Computed values

| crystal | symmetry | system | theory | result |
|---|---|---|---|---|
| LiTlCu2S2 | P4/nmm | - | DFT (r2SCAN) | crystal density 6.20 g/cm^3; decomposition energy (negative if stable) 36 meV per atom; cohesive energy per atom 3.47 eV atom⁻¹ |
| KAlTe2 | I4/mcm | - | DFT (PBE) | crystal density 3.97 g/cm^3; decomposition energy (negative if stable) 9 meV per atom; cohesive energy per atom 3.08 eV atom⁻¹ |
| monoclinic LiPd$_2$Ta | No. 12 | - | DFT (r2SCAN) | formation enthalpy -0.28 eV atom⁻¹ |
| rhombohedral F$_6$SbTl | No. 166 | - | DFT (r2SCAN) | theoretical direct gap E$_g$^dir 5.15 eV |
| CsMn2AsPo | I4mm | transition: Néel | r2SCAN+rVV10 fit to orders, mean field | mean-field Néel temperature T_N from energy mapping 1112 K |
| NaLiGeS3 | P31 | - | hybrid DFT (HSE06) | theoretical bandgap energy 3.41 eV |
| TeBr2 | P21/c | - | r2SCAN+rVV10 | formation enthalpy -0.25 eV atom⁻¹ |
| BaLa2Cr2TiO9 | Cmmm | - | r2SCAN+U | site magnetic moment (max.) 2.34 Bohr magnetons; saturation magnetic polarisation J$_s$ 0.00 T; energy change from FM to the most stable non-FM ordering -76 meV per magnetic atom |
| rhombohedral CaCs$_2$F$_{12}$Zr$_2$ | No. 166 | - | DFT (r2SCAN) | crystal density 3.55 g/cm^3; cohesive energy per atom 5.37 eV atom⁻¹ |
| rhombohedral AlO$_3$Sb | No. 160 | - | r2SCAN+rVV10 | K$_0$ 121 GPa |
| brownmillerite Al$_2$Ca$_2$O$_5$ | - | - | evGW0 | theoretical bandgap energy 6.70 eV |
| trigonal CsF$_6$Rb$_2$Y | No. 163 | - | DFT (r2SCAN) | crystal density 3.41 g/cm^3; decomposition energy (negative if stable) 30 meV per atom; cohesive energy per atom 4.69 eV atom⁻¹ |
| cubic Fe$_5$O$_8$ | No. 216 | - | r2SCAN+U | formation enthalpy -1.46 eV atom⁻¹ |
| hexagonal KPZn | No. 194 | - | DFT (r2SCAN) | crystal density 3.12 g/cm^3; decomposition energy (negative if stable) -106 meV per atom |
| orthorhombic F$_4$RbSc | No. 63 | - | r2SCAN+rVV10, harmonic | lowest Γ-point optical phonon frequency (r2SCAN, negative if imaginary) 72 cm-1; highest optical phonon frequency at the Gamma point calculated with r2SCAN without LO/TO splitting 556 cm-1; lowest wavenumber of the cell-doubling phonons calculated with r2SCAN (negative if imaginary) -37 cm-1; largest imaginary phonon frequency (r2SCAN, given as negative, 0 if none) -37 cm-1; maximum phonon wavenumber at the r2SCAN level 635 cm-1 |
| orthorhombic CsFeMnSb$_2$ | No. 65 | - | DFT (r2SCAN) | volume per atom 30.3 A^3/atom |